r2SCAN+rVV10 predicts that adsorbed BCl$_3$ on β-Ga$_2$O$_3$(010) after fluorination to 2.9 terminal plus 8.7 bridging F per nm² (coverage 0.73 per nm², intact) (remark: the surface is metastable, as it has a lower form) has a shortest bond from adsorbate Cl to surface Ga of 2.39 Å, a shortest bond from adsorbate B to surface F of 1.42 Å and a largest change in boron-chlorine bond length on adsorption of 0.198 Å.